DFT results

DFT-r2SCAN gives cubic CuAl (#221) a density of states within about 0.4 eV of the Fermi level of 0.297 states/eV per atom and a highest zone-centre vibration of the computed cell of 328.7 cm⁻¹.